transition-state theory on r2SCAN+rVV10 predicts that the reaction [C6H5N]H* + Ru(EtCp)2 → [C6H5N]Ru(EtCp)* + EtCpH (Ru(EtCp)2 = bis(ethylcyclopentadienyl)ruthenium) at a full inhibitor layer of aniline (bound by aniline + OH* → C6H6N* + H2O; 4.6 per nm²) on surface-hydroxylated (-111)-oriented monoclinic HfO2 carrying 2.3 terminally bound and 2.3 bridged OH per nm² (1.31 nm² cell, gas at 10 Pa) (remark: not checked against measurements; from a constrained structure, not a true saddle; the final products' energy is unknown; with estimated vibrations) has a log10 of the net rate per site in s⁻¹, ignoring competing reactions (150 °C) of -118.7, a log10 of the net rate per site in s⁻¹, ignoring competing reactions (250 °C) of -96.2 and a log10 of the net rate per site in s⁻¹, ignoring competing reactions (350 °C) of -81.0.

transition-state theory on r2SCAN+rVV10 predicts that the reaction O-H* + Ru(tmm)(CO)3 → O-Ru(CO)3(tmm·H)* (Ru(tmm)(CO)3 = tricarbonyl(trimethylenemethane)ruthenium) at a full inhibitor layer of benzoic acid (bound by PhCOOH + OH* → C7H5O2* + H2O; 3.4 per nm²) on amorphous SiO2 film surface with an areal OH density of 4.1/nm² (1.45 nm² cell, gas at 10 Pa) (remark: not checked against measurements; from a constrained structure, not a true saddle; one patch of a glass that a learned potential made; other bonds change too; the final products' energy is unknown; the slab has a lower form; with estimated vibrations) has a log10 of the net rate per site in s⁻¹, ignoring competing reactions (150 °C) of -31.2, a log10 of the net rate per site in s⁻¹, ignoring competing reactions (250 °C) of -25.5 and a log10 of the net rate per site in s⁻¹, ignoring competing reactions (350 °C) of -21.7.

transition-state theory on optB88-vdW//r2SCAN+rVV10 predicts that the reaction CH3SO3* → CH3* + SO2* + O* at a full inhibitor layer of methanesulfonic acid (bound by MeSO3H → CH3SO3* + ½ H2; 6.1 per nm²) on bare W(110) slab (1.48 nm² cell) (remark: r2SCAN+rVV10 missed its lab check on layers' densities and losses; faster ways of decomposing weren't searched; other bonds change too; the product can fall back, so it assumes a further step that takes 1 s; the products may lie far above their lowest places; with estimated vibrations) has a log10 of the net rate per site in s⁻¹, ignoring competing reactions (150 °C) of -10.1, a log10 of the net rate per site in s⁻¹, ignoring competing reactions (250 °C) of -8.1, a log10 of the net rate per site in s⁻¹, ignoring competing reactions (350 °C) of -6.7 and a log10 of the net rate per site in s⁻¹, ignoring competing reactions (450 °C) of -5.7.